[r2SCAN+rVV10] TlZnInBr4 in P21/m: nearest neighbours (Zn–Br) = 2.38 Å, nearest neighbours (Tl–Br) = 3.24 Å, nearest neighbours (In–Br) = 3.28 Å
[DFT (r2SCAN)] tetragonal PtCu4 in I4/m: nearest neighbours (Cu–Cu) = 2.52 Å, nearest neighbours (Pt–Cu) = 2.59 Å
[DFT (r2SCAN)] orthorhombic Nb6VW5 in Immm: nearest neighbours (Nb–W) = 2.77 Å, nearest neighbours (Nb–V) = 2.79 Å
[DFT (r2SCAN)] cubic RaSnO3 in Pm-3m: nearest neighbours (Sn–O) = 2.09 Å, nearest neighbours (Ra–O) = 2.96 Å
[DFT (r2SCAN)] tetragonal Ti3Ru2Pt in P4/mmm: nearest neighbours (Ti–Ru) = 2.64 Å, nearest neighbours (Ti–Pt) = 2.71 Å
[DFT (r2SCAN)] orthorhombic Cr5CoRh6 in Immm: nearest neighbours (Co–Rh) = 2.60 Å, nearest neighbours (Cr–Rh) = 2.61 Å
[r2SCAN+rVV10] monoclinic Rb2GeOSeS in C2/m: nearest neighbours (Ge–O) = 1.85 Å, nearest neighbours (Ge–S) = 2.15 Å, nearest neighbours (Ge–Se) = 2.29 Å, nearest neighbours (Rb–O) = 3.16 Å, nearest neighbours (Rb–S) = 3.25 Å
[DFT (r2SCAN)] tetragonal Y2Ga12Al in P4/nbm: nearest neighbours (Ga–Ga) = 2.44 Å, nearest neighbours (Ga–Al) = 2.71 Å, nearest neighbours (Y–Ga) = 3.05 Å
[DFT (r2SCAN)] monoclinic Pd3Cu2Au8 in P2/m: nearest neighbours (Cu–Cu) = 2.54 Å, nearest neighbours (Cu–Au) = 2.61 Å, nearest neighbours (Pd–Au) = 2.77 Å
[DFT (r2SCAN)] tetragonal Y2Pd4Pt2B in P4/mmm: nearest neighbours (Pt–B) = 2.08 Å, nearest neighbours (Pd–B) = 2.14 Å, nearest neighbours (Y–Pd) = 2.88 Å
[r2SCAN+rVV10] monoclinic CH3CoNa3O7P2 in P21/m: nearest neighbours (H–O) = 0.96 Å, nearest neighbours (H–C) = 1.09 Å, nearest neighbours (P–O) = 1.53 Å, nearest neighbours (Co–O) = 2.00 Å, nearest neighbours (Na–O) = 2.22 Å
[DFT (r2SCAN)] tetragonal Ru2PtAl3 in P4/mmm: nearest neighbours (Ru–Al) = 2.53 Å, nearest neighbours (Pt–Al) = 2.67 Å
[DFT (r2SCAN)] rhombohedral Eu6PoO12 in R-3: nearest neighbours (Po–O) = 2.06 Å, nearest neighbours (Eu–O) = 2.24 Å
[r2SCAN+U] orthorhombic CsNpF4 in Pnma: nearest neighbours (Np–F) = 2.30 Å, nearest neighbours (Cs–F) = 2.85 Å
[DFT (r2SCAN)] orthorhombic NaCoPu2N4 in Cmcm: nearest neighbours (Co–N) = 1.87 Å, nearest neighbours (Pu–N) = 2.26 Å, nearest neighbours (Na–N) = 2.87 Å
[r2SCAN+rVV10] triclinic NaNpSn2Cl8 in P-1: nearest neighbours (Sn–Cl) = 2.57 Å, nearest neighbours (Np–Cl) = 2.74 Å, nearest neighbours (Na–Cl) = 2.77 Å
[r2SCAN+rVV10] monoclinic CsRbBe2As2 in Cm: nearest neighbours (Be–As) = 2.21 Å, nearest neighbours (Cs–Be) = 3.42 Å, nearest neighbours (Rb–Be) = 3.44 Å
[DFT (r2SCAN)] cubic vanadium in Pm-3n: nearest neighbours (V–V) = 2.38 Å
[r2SCAN+rVV10] cubic Fr2YCuBr6 in Fm-3m: nearest neighbours (Cu–Br) = 2.67 Å, nearest neighbours (Y–Br) = 2.79 Å, nearest neighbours (Fr–Br) = 3.86 Å
[DFT (r2SCAN)] Zr5MnAs3 in P63/mcm: nearest neighbours (Zr–Mn) = 2.67 Å, nearest neighbours (Zr–As) = 2.81 Å, nearest neighbours (Zr–Zr) = 2.81 Å
[r2SCAN+rVV10] trigonal WMo3Se4S4 in P3m1: nearest neighbours (Mo–S) = 2.42 Å, nearest neighbours (Mo–Se) = 2.51 Å, nearest neighbours (W–Se) = 2.52 Å
[DFT (r2SCAN)] orthorhombic V2NiPt6 in Fmmm: nearest neighbours (V–Pt) = 2.61 Å, nearest neighbours (Ni–Pt) = 2.63 Å
[DFT (r2SCAN)] Y3Pd2Ag in P4/mmm: nearest neighbours (Y–Pd) = 3.02 Å, nearest neighbours (Y–Ag) = 3.13 Å
[DFT (r2SCAN)] tetragonal Li2ZnSn2 in I41/amd: nearest neighbours (Li–Zn) = 2.72 Å, nearest neighbours (Zn–Sn) = 2.72 Å